[diffusion Monte Carlo] Ca3WO6 in P21/c, on the r2SCAN structure: E_coh = 6.00 eV per atom
[SCAN] CsSCN in Pnma: formation energy per atom = -0.6 eV per atom; vs experiment: formation enthalpy = -50 kcal/mol (298 K, thiocyanate)
[HSEsol] cubic perovskite strontium metagermanate: εs = 19; vs experiment: static permittivity = 100 (perovskite, approximate, powder compact, capacitance at 100 kHz, decompressed high-pressure phase, far-IR reflectivity and capacitance)
[vdW-DF2] weissbergite (thallium antimony disulfide) (remark: it relaxed far from the starting structure): formation energy per atom = -0.5 eV per atom